Computed values

LDA gives rock-salt BaO (at 1 GPa) a directional harmonic mean hole mass ⟨1/mh*⟩⁻¹ of 0.897 m_0.
PET-MAD-S 1.6 (machine-learned potential) predicts that Zn2PdTi in Fm-3m, cubic (+0.8% uniaxial strain along [110]) has a cell volume per atom of 14.3 Å³/atom.
r2SCAN gives ordered NbTi3Si3.5Ge0.5 in Pmmm, orthorhombic (+1.5% shear strain between [100] and [010]) an average nearest-neighbor distance ⟨dNN⟩ of 2.596 Å, a minimum first-shell coordination distance d_min of Ti of 2.551 Å and a distance from titanium to the furthest atom in its first coordination sphere of 2.940 Å.
PBEsol gives InGa2AlS6 in R3 a CBM effective mass of 0.11 m_0.